First-principles data

Crystal, System, Functional, Remark, Result
O vacancy in low-density a-InGaZnO4 (density 5.53 g/cm³), "EF = E_CBM, μ = ½E(O2)", DD-PBE0, "a learned potential made the glass; not checked against measurements; some of its traps are shallow in r2SCAN, and may ionise in a larger cell", SD of E_form over sites (charge state 0) 0.46 eV
interstitial oxygen in amorphous indium gallium zinc oxide (In:Ga:Zn = 1:4:1), "EF = E_CBM, μ = ½E(O2)", HSE06, "a learned potential made the glass; not checked against measurements, and a related check on crystals missed", SD of E_form over sites (charge state 0) 0.31 eV; SD of E_form over sites (charge state -2) 0.46 eV
Cl on O's site in amorphous In-Zn oxide (In:Zn = 1:3), "Fermi level at the conduction band minimum, against ½Cl2 and ½O2", r²SCAN, a learned potential made the glass; not checked against measurements; some sites trap no further electrons, SD of E_form over sites (charge state +1) 0.46 eV
substitutional chlorine impurity (Cl_O) in amorphous In-Ga-Zn-O of composition In:Ga:Zn = 2:3:1, "EF − E_CBM = 0, vs. ½Cl2 and ½O2", r²SCAN, "a learned potential made the glass; not checked against measurements; some of its traps are shallow in r2SCAN, and may ionise in a larger cell", SD of E_form over sites (charge state -1) 0.58 eV
H_O (one H on an O site) in amorphous In-Ga-Zn oxide with In:Ga:Zn = 1:3:2, "EF − E_CBM = 0, vs. ½O2 and ½H2", HISS, a learned potential made the glass; not checked against measurements, SD of E_form over sites (charge state +1) 0.53 eV
substitutional fluorine impurity (F_O) in amorphous In-Ga-Zn-O of composition In:Ga:Zn = 5:1:3, "EF − E_CBM = 0, vs. ½F2 and ½O2", r²SCAN, "a learned potential made the glass; not checked against measurements; some sites trap no further electrons; some of its traps are shallow in r2SCAN, and may ionise in a larger cell", SD of E_form over sites (charge state -1) 0.70 eV
two H at a single O vacancy site in amorphous In Zn oxide with In and Zn in the atomic ratio 2:1, "EF − E_CBM = 0, vs. ½O2 and ½H2", r²SCAN, a learned potential made the glass; not checked against measurements, SD of E_form over sites (charge state +2) 0.32 eV; SD of E_form over sites (charge state 0) 0.27 eV
interstitial chlorine in amorphous indium gallium zinc oxide (In:Ga:Zn = 2:1:1), "EF = E_CBM, μ = ½E(Cl2)", HSE06, a learned potential made the glass; not checked against measurements, SD of E_form over sites (charge state -1) 0.64 eV
interstitial hydrogen in amorphous indium gallium zinc oxide (In:Ga:Zn = 3:1:1), "EF = E_CBM, μ = ½E(H2)", HSE06 (relaxed in HSE06), "a learned potential made the glass; not checked against measurements; some of its traps are shallow in r2SCAN, and may ionise in a larger cell", SD of E_form over sites (charge state -1) 0.34 eV
interstitial F in amorphous In-Ga-Zn oxide (In:Ga:Zn = 1:1:4), "Fermi level at the conduction band minimum, against ½F2", HSE06, a learned potential made the glass; not checked against measurements, SD of E_form over sites (charge state -1) 0.19 eV
"F-doped amorphous In-Ga-O (one F_O, In:Ga = 1:1)", "EF − E_CBM = 0, vs. ½F2 and ½O2", DD-PBE0, "a learned potential made the glass; not checked against measurements; some sites trap no further electrons; some of its traps are shallow in r2SCAN, and may ionise in a larger cell", SD of E_form over sites (charge state -1) 0.59 eV
an O vacancy holding one H in amorphous Ga-Zn oxide (Ga:Zn = 1:1), "Fermi level at the conduction band minimum, against ½O2 and ½H2", HSE06, a learned potential made the glass; not checked against measurements, SD of E_form over sites (charge state +1) 0.38 eV
F on O's site in amorphous In-Zn oxide (In:Zn = 1:5), "Fermi level at the conduction band minimum, against ½F2 and ½O2", HSE06, "a learned potential made the glass; not checked against measurements; some of its traps are shallow in r2SCAN, and may ionise in a larger cell", SD of E_form over sites (charge state -1) 0.54 eV
substitutional fluorine impurity (F_O) in amorphous In-Ga-Zn-O of composition In:Ga:Zn = 4:1:1, "EF − E_CBM = 0, vs. ½F2 and ½O2", HISS, "a learned potential made the glass; not checked against measurements; the sites that gave a value needn't be typical; some sites trap no further electrons; some of its traps are shallow in r2SCAN, and may ionise in a larger cell", SD of E_form over sites (charge state -1) 0.80 eV
"F-doped amorphous In-Ga-O (one F_O, In:Ga = 1:2)", "EF − E_CBM = 0, vs. ½F2 and ½O2", HSE06 (relaxed in HSE06), a learned potential made the glass; not checked against measurements; some sites trap no further electrons, SD of E_form over sites (charge state +1) 0.35 eV
H_O (one H on an O site) in amorphous In-Ga-Zn oxide with In:Ga:Zn = 1:2:1, "EF − E_CBM = 0, vs. ½O2 and ½H2", r²SCAN, a learned potential made the glass; not checked against measurements, SD of E_form over sites (charge state +1) 0.32 eV
H_O (one H on an O site) in amorphous In-Ga-Zn oxide with In:Ga:Zn = 2:1:3, "EF − E_CBM = 0, vs. ½O2 and ½H2", HSE06 (relaxed in HSE06), a learned potential made the glass; not checked against measurements, SD of E_form over sites (charge state +1) 0.39 eV
"F-doped amorphous In-Ga-O (one F_O, In:Ga = 3:1)", "EF − E_CBM = 0, vs. ½F2 and ½O2", DD-PBE0, a learned potential made the glass; not checked against measurements; some sites trap no further electrons, SD of E_form over sites (charge state +1) 0.40 eV
interstitial hydrogen in amorphous indium gallium zinc oxide (In:Ga:Zn = 2:1:2), "EF = E_CBM, μ = ½E(H2)", HSE06 (relaxed in HSE06), "a learned potential made the glass; not checked against measurements; some of its traps are shallow in r2SCAN, and may ionise in a larger cell", SD of E_form over sites (charge state -1) 0.38 eV
interstitial O in amorphous In-Zn oxide (In:Zn = 1:2), "Fermi level at the conduction band minimum, against ½O2", DD-PBE0, "a learned potential made the glass; not checked against measurements, and a related check on crystals missed", SD of E_form over sites (charge state 0) 0.21 eV; SD of E_form over sites (charge state -2) 0.44 eV
substitutional fluorine impurity (F_O) in amorphous In-Ga-Zn-O of composition In:Ga:Zn = 1:3:6, "EF − E_CBM = 0, vs. ½F2 and ½O2", r²SCAN, a learned potential made the glass; not checked against measurements, SD of E_form over sites (charge state +1) 0.25 eV
interstitial F in amorphous Ga-Zn oxide (Ga:Zn = 1:5), "Fermi level at the conduction band minimum, against ½F2", HSE06 (relaxed in HSE06), a learned potential made the glass; not checked against measurements, SD of E_form over sites (charge state -1) 0.25 eV
oxygen vacancy in amorphous indium–gallium–zinc oxide (In:Ga:Zn atomic ratio 3:2:1), "EF = E_CBM, μ = ½E(O2)", HSE06 (relaxed in HSE06), "a learned potential made the glass; not checked against measurements; some of its traps are shallow in r2SCAN, and may ionise in a larger cell", SD of E_form over sites (charge state 0) 0.39 eV